- regular Hf–O bond near the interface between amorphous InGa3Zn2O8 and amorphous HfO2 on top of it, 1.7 Å into the amorphous HfO2 from interface 1, total charge 0, reaction: Hf-O + H2 → Hf-H + H-O: HISS (remark: one path at one site in one model; not checked against measurements) forward activation energy 1.37 eV, reverse energy barrier 0.76 eV, reaction energy, ΔE 0.61 eV
- B2H6 on amorphous Al2O3 with 7.2 OH/nm², coverage 0.90 per nm², reacted: 1 of its B on 1 O, rearranged, and in the adsorbate 1 B-H bond opened: RPBE-D3//r2SCAN+rVV10 (remark: not checked against measurements; one small patch, and a learned potential made the glass; the surface is metastable, as it has a lower form; other products may be lower) reactive adsorption energy from the gas (negative if exothermic) -0.88 eV
- Ga⁺ + O + 2e⁻ channel of gas-phase GaO electron ionization: r2SCAN-D4//ωB97X-D3(BJ) (remark: not checked against measurements) thermochemical threshold at 0 K 10.52 eV
- InGaZnO4 quenched into the amorphous state at 270 K ps⁻¹, O atom (bonded to 1 In and 2 Ga; 3.91 Å from the defect) at an O vacancy holding two H (charge 0; as two H on metals; the missing O was bonded to 2 In, 1 Ga and 1 Zn; nearest metals Ga at 1.8 Å, In at 2.2 Å, In at 2.3 Å, Zn at 2.3 Å and In at 3.6 Å): LAK on r2SCAN geometries (remark: such values missed their lab check; a learned potential made the glass) ¹⁷O quadrupolar coupling constant C_Q 5.82 MHz
- a free-standing (011) film of 16 cation layers cut from polar orthorhombic (Pca21) HfO2, polar axis c, bare, faces named by its polarization as cut: r2SCAN+rVV10 (remark: not checked against measurements; the film left that phase as it relaxed, and what it became depends on the search; the phase may yet survive in DFT; a lower form may have been missed) mean nearest-neighbor cation–anion distance in cation layer 1 from the polarization's positive face 2.104 Å, mean nearest-neighbor cation–anion distance in cation layer 2 from the polarization's positive face 2.128 Å, mean nearest-neighbor cation–anion distance in cation layer 3 from the polarization's positive face 2.108 Å, mean nearest-neighbor cation–anion distance in cation layer 4 from the polarization's positive face 2.118 Å, mean nearest-neighbor cation–anion distance in cation layer 5 from the polarization's positive face 2.113 Å, mean nearest-neighbor cation–anion distance in cation layer 6 from the polarization's positive face 2.116 Å
- non-crystalline In-Ga oxide of metal composition In:Ga = 3:1, In atom (bonded to 5 O; 3.76 Å from the defect) at an O vacancy (charge 0; the missing O was bonded to 4 In; nearest metals In at 1.9 Å, In at 2.1 Å, In at 2.3 Å, In at 3.0 Å and Ga at 3.2 Å): LAK on r2SCAN geometries (remark: such values missed their lab check, which had only other elements; a learned potential made the glass; it may ionize in a larger cell) quadrupole coupling constant C_Q of ¹¹⁵In 248 MHz
- gas-phase reaction Hf(NMe2)4(py) → Hf(NMe2)4 + pyridine, py: pyridine: PBE0-D3(BJ) R(Hf-N_LG) in the reactant, LG = leaving group 2.507 Å, Σ(Wiberg-Mayer bond orders) to the leaving ligand 0.25, relaxed force constant of the breaking bond 56 N/m, QTAIM charge of the leaving ligand in the reactant 0.02 e, ΔE_elec for dissociation into unrelaxed fragments 93 kJ mol⁻¹
- the aqueous reaction SiHF(GeH3)2 + H2O → SiF(OH)(GeH3)2 + H2, undissociated molecules at 1 mol/L in pure water, no explicit solvent: r2SCAN-D4/SMD//B3LYP-D4 (remark: checked against only a few measurements) G(products) − G(reactants) at 25 °C -81.7 kJ mol⁻¹